First-principles data

Task: estimate the rev-vdW-DF2 result for LiAuTaCl6 (R3, rhombohedral) (uniaxial [1-100] strain of -2%).
Answer: unit-cell parameter c 17.49 angstrom, mass density 4.810 g/cm3, nearest-neighbor distance averaged over all atoms 2.421 angstrom, minimum first-shell distance around Au 2.465 angstrom, first-shell Au bond distance (max.) 2.516 angstrom and average strain perpendicular to the loading direction 0.733 %

Task: estimate the DFT (PBE) result for Sn2GeSeTe2 (P3m1, trigonal) (shear strain of +4.5% between the [1-100] and [0001] directions).
Answer: nearest-neighbor distance averaged over all atoms 2.910 angstrom, minimum first-shell distance around Sn 2.858 angstrom and first-shell Sn bond distance (max.) 3.491 angstrom

Task: estimate the SCAN result for a sheet of Re2HfMoS4Se4 (remark: doubtful).
Answer: CBM depth below vacuum 4.75 eV

Task: estimate the DFT (PBE) result for LaMnCu5 (Pnma, orthorhombic).
Answer: lattice parameter a 8.244 angstrom, unit cell dimension b 5.176 angstrom and unit-cell parameter c 10.39 angstrom